First-principles data

1. the reaction MoO2F2* + B* → MoO2F* + BF* on Mo(110): harmonic transition-state theory on rev-vdW-DF2 (remark: this method missed its lab check on barriers; the barrier may be too low, as DFT didn't follow the whole path; a lower minimum lies just before the saddle) log10 of the forward rate constant in s⁻¹ (200 °C, per site at unit coverages) 8.3, log10 of the forward rate constant in s⁻¹ (300 °C, per site at unit coverages) 9.0, log10 of the forward rate constant in s⁻¹ (400 °C, per site at unit coverages) 9.6